Simulation summary

Ru/Hf(0001) (single adatom, B step, triangular microfacet)
functional: r²SCAN+rVV10
remark: this method missed its lab check on barriers; the adatom is metastable, as it's lower once it enters or rearranges the surface; the program warned about an electronic state; the slab's magnetism may be an artefact
activation energy for step descent via the exchange mechanism, starting at the upper edge: 0.319 eV